DFT results

We ran r2SCAN on the gold tin silicide Au5SnSi (space group P4/mmm) and found that its Sn-site V_zz is -3.26 ×10²¹ V/m², its asymmetry parameter of the electric field gradient at Sn is 0.00, its Si-site V_zz is 2.32 ×10²¹ V/m² and its asymmetry parameter of the electric field gradient at Si is 0.00.
When Mg9Si5 (space group R32) is calculated with r2SCAN, the mean atoms-in-molecules (AIM) charge on Mg is 1.55 e and the mean atoms-in-molecules (AIM) charge on Si is -2.79 e.
We ran r2SCAN+U on Ca4Mn3SbO12 (space group P-1) and found that its oxygen 2p occupation number per atom is 5.1 and its mean energy of the filled oxygen 2p states measured from the Fermi level is -3.65 eV.
When Sr2Mg2In3 (space group Cmcm) is calculated with r2SCAN, the indium 5s occupation number per atom is 1.4, the mean energy of the filled indium 5s states measured from the Fermi level is -5.41 eV, the indium 5p occupation number per atom is 3.1 and the mean energy of the filled indium 5p states measured from the Fermi level is -1.52 eV.
When the Ba-Sr-Pt compound BaSr3Pt8 (space group R3m) is calculated with r2SCAN, the formation energy from the elements is -0.9 eV per atom.
When the indium vanadium selenide InVSe3 (space group P2_1/m) is calculated with r2SCAN, the V NQCC (absolute value) is 5.45 MHz and the highest pure quadrupole resonance frequency of vanadium is 1.17 MHz.
We ran r2SCAN on the yttrium chromium gallium nitride Y2Cr4Ga3N3 (space group C2/c) and found that its electron effective mass is 1.20 mₑ.
When ZrPd5Zn (space group P4/mmm) is calculated with r2SCAN, the average atomic basin volume of zirconium from Bader analysis is 12.4 Å^3, the average atomic basin volume of palladium from Bader analysis is 17.8 Å^3 and the average atomic basin volume of zinc from Bader analysis is 11.4 Å^3.
When 121Sb Mössbauer spectroscopy of calcium palladium antimonide Ca3Pd8Sb (space group R3m) is calculated with r2SCAN, the Sb isomer shift relative to InSb is -1.33 mm/s, the Sb quadrupole coupling constant is -1.34 mm/s, the Sb-site V_zz is 3.05 ×10²¹ V/m² and the asymmetry parameter of the electric field gradient at Sb is 0.00.
When NbNi5Pt6 (space group Cmmm) is calculated with r2SCAN, the net magnetization is 0.33 T and the spin polarization ratio at the Fermi level is -56 %.
We ran HSE06 on V6MgO5F19 (space group P1) and found that its calculated bandgap is 2.2 eV.
We ran HSE06 on the strontium manganese oxide SrMn6O11 (space group Cmc2_1) and found that its largest sphere-integrated Mn moment magnitude is 3.71 Bohr magnetons and its largest sphere-integrated O moment magnitude is 0.14 Bohr magnetons.